DFT results

We ran PBEsol on a tetragonal Ru-Co-Ni-Al compound Ru2CoNi2Al5(110) slab [No. 123] (slab thickness = 8.3 Å) and found that its surface energy is 2.2 J/m2.
When a monoclinic Fe-Pt-Ni compound Fe3Pt2Ni(100) slab [No. 12] (slab thickness = 6.4 Å) is calculated with r2SCAN, the net moment is 1.8 μB/atom.
We ran PBEsol on a tetragonal U-Rh-In compound U2Rh2In(100) slab [No. 127] (slab thickness = 3.8 Å) and found that its net moment is 0.8 μB/atom.
When a tetragonal Mg-Zn-Sn compound Mg3Zn2Sn(110) slab [No. 123] (slab thickness = 9.4 Å) is calculated with HSE06, the work function is 3.8 eV.
When a hexagonal Mo-Ru-Co compound MoRu2Co(11-20) slab [No. 187] (slab thickness = 8.1 Å) is calculated with r²SCAN+rVV10, the work function is 4.2 eV.
When a sheet of ScInTe3 [Cmc21] (2 layers) is calculated with r²SCAN+rVV10, the ionization energy is 5.4 eV.
When a neutral vacant germanium site (site 2 of 2) in tetragonal ScGe2TaO8 [No. 82] (calculated in a cell of 24 atoms) is calculated with r2SCAN, the net spin moment of the cell is 4 μB and the largest spin moment on one atom is 0.794 μB.
We ran r2SCAN on a neutral vacant oxygen site (site 2 of 4) in orthorhombic Ba2In2O5 (barium indium oxide) [No. 25] (36-atom supercell, referenced to the pure elements) and found that its defect formation energy is 3.7 eV.
We ran MACE-MPA-0 (machine-learned potential) on monoclinic PtNiSb4 (platinum nickel antimonide) [No. 10] and found that its energy of formation is -0.3 eV/atom.
We ran SevenNet-l3i5 (machine-learned potential) on a neutral vacant boron site in rhombohedral KBO2 [No. 167] (48-atom supercell, referenced to the pure elements) and found that its defect formation energy is 8.5 eV.
When mercury at the gold position (10-fold site) in tetragonal Pd-Au compound PdAu6 [No. 123] (substitution level 1/24) is calculated with r2SCAN, the density of states within about 0.4 eV of the Fermi level is 0.274 states/eV per atom.
We ran r2SCAN on oxygen at the nitrogen position (site 2 of 4) in orthorhombic InGa3Al2N6 (indium gallium aluminum nitride) [No. 25] (substitution level 1/12) and found that its lattice constant a is 3.196 Å, its lattice constant b is 9.771 Å, its lattice constant c is 4.523 Å, its mean distance from the doped site to its 4 nearest neighbours is 2.042 Å and its change in volume per atom is 0.979 %.